Calculated properties

Task: estimate the the Boltzmann equation for a metal (r2SCAN, scaled by Ziman's formula, with PBEsol's spin-orbit correction) result for Y3Zr2Sb3 (space group P63/mcm).
Answer: r2SCAN Ziman electron-phonon resistivity at 77 K, SOC-corrected where applicable 4.91 micro-ohm cm

Q: What does the Boltzmann equation for a metal (r2SCAN, scaled by Ziman's formula, with PBEsol's spin-orbit correction) give for YPtGa<sub>3</sub> (space group I4mm)?
A: The r2SCAN Ziman electron-phonon resistivity at 77 K, SOC-corrected where applicable is 5.93 micro-ohm cm.

Q: What does the Boltzmann equation for a metal (r2SCAN, scaled by Ziman's formula, with PBEsol's spin-orbit correction) give for BaPb (space group Cmcm)?
A: The r2SCAN Ziman electron-phonon resistivity at 77 K, SOC-corrected where applicable is 14.80 micro-ohm cm.

Task: estimate the the Boltzmann equation for a metal (r2SCAN, scaled by Ziman's formula, with PBEsol's spin-orbit correction) result for TaNb<sub>12</sub>In<sub>3</sub> (space group Pmmm).
Answer: r2SCAN Ziman electron-phonon resistivity at 77 K, SOC-corrected where applicable 34.32 micro-ohm cm

Q: What does the Boltzmann equation for a metal (r2SCAN, scaled by Ziman's formula, with PBEsol's spin-orbit correction) give for HfTaN (space group P4/nmm)?
A: The r2SCAN Ziman electron-phonon resistivity at 77 K, SOC-corrected where applicable is 4.23 micro-ohm cm.

Q: What does the Boltzmann equation for a metal (r2SCAN, scaled by Ziman's formula, with PBEsol's spin-orbit correction) give for Hf<sub>2</sub>Ti<sub>3</sub>C<sub>4</sub> (space group C2/m)?
A: The r2SCAN Ziman electron-phonon resistivity at 77 K, SOC-corrected where applicable is 1.21 micro-ohm cm.

Task: estimate the the Boltzmann equation for a metal (r2SCAN, scaled by Ziman's formula, with PBEsol's spin-orbit correction) result for Pd8In2Po (space group P4/mmm).
Answer: r2SCAN Ziman electron-phonon resistivity at 77 K, SOC-corrected where applicable 5.34 micro-ohm cm

Task: estimate the the Boltzmann equation for a metal (r2SCAN, scaled by Ziman's formula, with PBEsol's spin-orbit correction) result for Ni<sub>2</sub>HfSb (space group P6<sub>3</sub>/mmc).
Answer: r2SCAN Ziman electron-phonon resistivity at 77 K, SOC-corrected where applicable 8.71 micro-ohm cm

Q: What does the Boltzmann equation for a metal (r2SCAN, scaled by Ziman's formula, with PBEsol's spin-orbit correction) give for ScHfTi6N8 (space group Fm-3m) (spin-orbit: if heavy)?
A: The r2SCAN Ziman electron-phonon resistivity at 77 K, SOC-corrected where applicable is 2.13 micro-ohm cm.

Task: estimate the the Boltzmann equation for a metal (r2SCAN, scaled by Ziman's formula, with PBEsol's spin-orbit correction) result for ZrSnGe (space group Cmcm).
Answer: r2SCAN Ziman electron-phonon resistivity at 77 K, SOC-corrected where applicable 5.98 micro-ohm cm

Task: estimate the the Boltzmann equation for a metal (r2SCAN, scaled by Ziman's formula, with PBEsol's spin-orbit correction) result for NaSn<sub>4</sub>Te<sub>5</sub> (space group Immm).
Answer: r2SCAN Ziman electron-phonon resistivity at 77 K, SOC-corrected where applicable 26.55 micro-ohm cm

Q: What does the Boltzmann equation for a metal (r2SCAN, scaled by Ziman's formula, with PBEsol's spin-orbit correction) give for Bi4As3Se (space group Pm)?
A: The r2SCAN Ziman electron-phonon resistivity at 77 K, SOC-corrected where applicable is 26.60 micro-ohm cm.

Q: What does the Boltzmann equation for a metal (r2SCAN, scaled by Ziman's formula, with PBEsol's spin-orbit correction) give for ZrTaNi<sub>6</sub> (space group P-6m2)?
A: The r2SCAN Ziman electron-phonon resistivity at 77 K, SOC-corrected where applicable is 3.44 micro-ohm cm.

Task: estimate the the Boltzmann equation for a metal (r2SCAN, scaled by Ziman's formula, with PBEsol's spin-orbit correction) result for SrLa<sub>3</sub>Te<sub>4</sub> (space group Cmmm).
Answer: r2SCAN Ziman electron-phonon resistivity at 77 K, SOC-corrected where applicable 8.74 micro-ohm cm

Q: What does the Boltzmann equation for a metal (r2SCAN, scaled by Ziman's formula, with PBEsol's spin-orbit correction) give for Hf2AlC MAX phase (space group P63/mmc)?
A: The r2SCAN Ziman electron-phonon resistivity at 77 K, SOC-corrected where applicable is 2.24 micro-ohm cm.

Task: estimate the the Boltzmann equation for a metal (r2SCAN, scaled by Ziman's formula, with PBEsol's spin-orbit correction) result for Ac<sub>3</sub>Cu<sub>2</sub>Si<sub>4</sub> (space group C2/m).
Answer: r2SCAN Ziman electron-phonon resistivity at 77 K, SOC-corrected where applicable 8.01 micro-ohm cm